DFT results

Pd12NbZrSb2 (I4/mmm) / hybrid DFT (HSE06) / calculated band gap: 0.00 eV
HfCu2S2Se (C2/m) / HSE12 / calculated band gap: 1.96 eV
PtNiZn3 (C2/c), (001) surface, 8.6 Å film / DFT-LDA / calculated band gap: 0.00 eV
La5YAg4 (P4/mmm), (110) surface, 10.6 Å film / r2SCAN+rVV10+SOC / calculated band gap: 0.00 eV
Ni2InSn2 (Pmmn), (100) surface, 8.8 Å film / hybrid DFT (HSE06) / calculated band gap: 0.00 eV
ordered Cd0.5Zn0.5S(100) surface (Pmn21), 7.9 Å thick layer / hybrid DFT (HSE06) / calculated band gap: 3.21 eV
CaSb (P63/mmc) / HSEsol+SOC / calculated band gap: 0.00 eV
Pt2LaSrAs2(11-20) surface (P-3m1), 4.3 Å thick layer / DFT (PBEsol) / calculated band gap: 0.00 eV